DFT results

| crystal | symmetry | method | remark | result |
|---|---|---|---|---|
| AgCuO$_2$ | C2/m | r²SCAN | - | formation enthalpy -0.48 eV per atom |
| AlNb$_2$O$_6$ | Cmmm | r2SCAN+D4 | - | computed E$_{gap}$ 0.39 eV |
| Li2FeH6 | Imm2 | r²SCAN | - | formation enthalpy -0.19 eV per atom |
| CrSbF$_8$ | Cmcm | r2SCAN+U | the magnetic order is undecided | maximum local moment m$_{max}$ 2.43 Bohr magnetons; saturation magnetization 0.24 T; E(lowest non-FM order) − E(FM) 0.0 meV per magnetic atom |